r2SCAN+rVV10 predicts that BiY$_{4}$Se$_{3}$ (Cmmm) has a real part ε$_{1}$ of the complex permittivity for 633 nm light of 0.86 and an ε$_{2}$ at 633 nm of 5.7.